CuNaS in P6$_3$/mmc, #194, gap: HSE06, wavelength: 589, thickness: 500 | HSE06 (with r2SCAN's spin-orbit coupling added) | theoretical E$_g$^SOC 1.47 eV | theoretical E$_g$^dir − E$_g$ (with SOC) 0.00 eV
BaBiPd in P6$_3$/mmc, #194 | PBEsol, harmonic | lowest Γ-point optical phonon frequency (PBEsol, negative if imaginary) 42 1/cm | PBEsol maximum zone-center phonon frequency without the nonanalytic term 163 1/cm | PBEsol frequency of the softest cell-doubling mode (negative values denote imaginary modes) 23 1/cm | GGA-PBEsol frequency of the leading phonon instability (negative, 0 if absent) 0 1/cm | PBEsol highest phonon frequency ω$_{max}$ 163 1/cm | centroid of the PBEsol phonon density of states 82 1/cm
Ga$_7$Ni$_6$ in R$\bar{3}$, #148 | r2SCAN meta-GGA | magnetization M 0.00 μB/atom
Ge$_2$Rh$_2$Yb in I4/mmm, #139 | r2SCAN meta-GGA | E$_f$ -0.91 eV per atom
Mo$_5$Re$_3$ in Im$\bar{3}$m, #229 | r2SCAN meta-GGA | E$_f$ 0.04 eV per atom
BaCuO$_3$ in Pm$\bar{3}$m, #221 | r2SCAN+rVV10 | E$_f$ -1.53 eV per atom
Ni$_2$Si$_2$Ti in I4/mmm, #139 | r2SCAN meta-GGA | ρ$_{calc}$ 5.78 g/cm^3 | cohesive energy 5.31 eV per atom | DOS at E$_F$ 0.708 per eV per atom
InTe in P63/mmc | DFT-LDA | magnetization M 0.00 μB/atom